rhombohedral BiAlO3 [R3c]; DFT (r2SCAN); static dielectric constant: 47.6; vs measured: static permittivity = 94.2 (rhombohedral, ceramic, 298 K)
RaF2 [Fm-3m]; DFT (r2SCAN); static dielectric constant: 7.8
orthorhombic HfCuTlSe<sub>3</sub> [Cmcm, #63]; DFT (r2SCAN); static dielectric constant: 44.9
cubic perovskite CdCsBr<sub>3</sub> [Pm-3m, #221]; r2SCAN and r2SCAN+rVV10; static dielectric constant: 11.7
cubic IrNiBa<sub>2</sub>O<sub>6</sub> [Fm-3m, #225]; r2SCAN+U and HSE06; static dielectric constant: 18.6
CaSnO3 [P21/c]; DFT (r2SCAN); static dielectric constant: 13.8; vs measured: CaSnO3 (Pnma): static permittivity = 14 (ceramic)
monoclinic AlLa<sub>2</sub>N<sub>3</sub> [C2/c, #15]; DFT (r2SCAN); static dielectric constant: 35.1
Lu2ZrO5 [Cmcm]; DFT (r2SCAN); static dielectric constant: 11.8
monoclinic W<sub>2</sub>InNaO<sub>8</sub> [P2/c, #13]; DFT (r2SCAN); static dielectric constant: 11.8
orthorhombic GaMnYO<sub>5</sub> [Pbam, #55]; r2SCAN+U and HSE06; static dielectric constant: 13.2
monoclinic Ca<sub>2</sub>N<sub>2</sub>S [C2/c, #15]; r2SCAN and HSE06; static dielectric constant: 13.9
monoclinic Nd<sub>5</sub>O<sub>10</sub>Te<sub>2</sub>Cl<sub>3</sub> [C2/m, #12]; DFT (r2SCAN); static dielectric constant: 17.6
triclinic CdV<sub>2</sub>P<sub>4</sub>O<sub>14</sub> [P-1, #2]; r2SCAN+U and HSE06; static dielectric constant: 10.0
Sc6SeO12 [R-3]; DFT (r2SCAN); static dielectric constant: 18.3
SrSnN2 [I-42d]; DFT (r2SCAN); static dielectric constant: 14.9
triclinic Cr<sub>3</sub>CoY<sub>4</sub>O<sub>12</sub> [P-1, #2]; r2SCAN+U and HSE06; static dielectric constant: 15.5
SnO2 [Pbcn]; DFT (r2SCAN); static dielectric constant: 11.3; vs measured: SnO2 (cassiterite, P42/mnm): static permittivity = 13 (natural mineral, dielectric-liquid separation method)
orthorhombic CdKF<sub>3</sub> [Pnma, #62]; DFT (r2SCAN); static dielectric constant: 8.2
triclinic Ga<sub>2</sub>ZnTe<sub>2</sub>Se<sub>2</sub> [P1, #1]; r2SCAN and r2SCAN+rVV10; static dielectric constant: 10.9
AuAlSe2 [Ibam]; r2SCAN and r2SCAN+rVV10; static dielectric constant: 8.2
SnGe2Se3 [P3m1]; r2SCAN and r2SCAN+rVV10; static dielectric constant: 90.1
orthorhombic MgScO<sub>4</sub>B [Pmc2<sub>1</sub>, #26]; DFT (r2SCAN); static dielectric constant: 11.8
rhombohedral Sc<sub>2</sub>Rb<sub>3</sub>Cl<sub>9</sub> [R-3c, #167]; r2SCAN and r2SCAN+rVV10; static dielectric constant: 7.2
ZnGa2S4 [P-42m]; DFT (r2SCAN); static dielectric constant: 8.9